{"formula": "hydroxyl-covered anatase TiO2(001) with a terminal OH density of 4.7 × 10¹⁴ cm⁻²", "case": "surface Ti atom (bonded to 5 O, and to N of the adsorbate; 1.6 Å below the adsorbate-free surface's top heavy atom) beside intact adsorbed HNMe2, coverage 0.78 per nm²", "xc": "PBEsol ΔSCF on r2SCAN+rVV10 geometries", "remark": "the real surface's full reconstruction is left out; its calibration, in a metal, may not carry over; at best metastable, as a reacted form is lower; less sure for a transition metal in a compound", "BE(Ti 2p3/2) relative to E_vac of the surface prior to adsorption (single-line experimental calibration) [eV]": 462.91}